DFT results

PBE+D3 run on CuP2 [No. 14], (001)-oriented surface, 13.9 Å film finished: ionization potential = 5.25 eV
r2SCAN+D3(BJ) run on trigonal SbI3, sheet, 1 layer finished: ionization potential = 6.31 eV
PBEsol run on Bi6Se2STe6, sheet finished: ionization potential = 5.43 eV
PBE run on Ga2Al2PN3 [Fmm2], (110) surface, 4.8 Å film finished: ionization potential = 4.67 eV